With DFT-PBEsol, we obtain for a Cl_O center (next to 1 Ir and 2 Nb) in Ir₂NbVO₈ in Pmmm (on 1 of 16 sublattice sites) a substitution energy of 3.67 eV.

Calculations on a V_Ge× center (next to 2 S and 1 Se) in a sheet of ordered GeS₀.₅Se₀.₅ (32 atoms per supercell, pure elements as reference) with revPBE (remark: doubtful: it includes the strain energy of another functional's geometry) yield a formation energy of 0.30 eV.

Calculations on a two-dimensional crystal of AsSbBrCl₂I₃ with PBE0@PBE yield a calculated band gap of 4.51 eV.

Calculations on the (10-10) surface of wurtzite CdSe in P63mc (11.2 Å film) with DFT-PBEsol yield a mean distance to the nearest neighbour of 2.590 Å, a distance between the film's outermost nuclei of 9.236 Å and a shortest distance between two atoms of 2.526 Å.

With PBE+D3, we obtain for a Se_Br center in KBr (potassium bromide) in R-3m (doped at 1 in 16, biaxially strained by -2.4% in the (111) plane) (remark: doubtful: it includes the strain energy of another functional's geometry) a substitution energy of 3.47 eV.

Calculations on a two-dimensional crystal of HfTe₂ (hafnium ditelluride) in P-3m1 (2 monolayers) with LDA (VWN) yield a density of states within about 0.2 eV of the Fermi level of 0.283 states/eV per atom.

With DFT-PBEsol, we obtain for Sr₂ZrPbO₆ in P4/mbm (remark: doubtful: it includes the strain energy of another functional's geometry) a formation energy of -2.60 eV per atom.

With PBE+D3(BJ), we obtain for a two-dimensional crystal of ordered PtSe₁.₂₅S₀.₂₅Te₀.₅ an energy of mixing from Pt2Se3Te and Pt2S3Te as such sheets of -1.410 meV/atom.